First-principles data

When Mn_Ga in gallium nitride (GaN) (charge +1, spin 3/2, about Cs symmetry, nucleus: Ga with 4 N at 1.93 to 2.01 Å, 3.21 Å from the atom with the most spin) is calculated with PBEsol on HSE06 geometries, the ⁶⁹Ga nuclear quadrupole coupling eQV_zz/h is 18.5 MHz and the spin density integrated over the atom's Voronoi cell is 0.009 electrons.